Computed values

Q: What does PBEsol give for monoclinic NiPdSi2 (space group P2_1/m)?
A: The a is 5.351 Å, the lattice constant b is 3.389 Å, the unit-cell edge length c is 5.837 Å, the volumetric mass density is 6.942 g/cc, the average distance from each atom to its closest neighbor is 2.327 Å and the conventional-cell β is 90.44 °.

Q: What does PBEsol give for a neutral Si vacancy in Ni2MnSi (space group Fm-3m) (32-atom cell)?
A: The density of states within about 0.4 eV of the Fermi energy is 0.689 states/eV per atom, the DOS spin polarization near E_F is -23.70 % and the highest spin magnetic moment among all atomic sites is 3.277 μB.